{"compound": "trigonal MoCrC", "space_group": "P3m1", "method": "PBEsol", "Debye temperature derived from elastic moduli [K]": 645.9}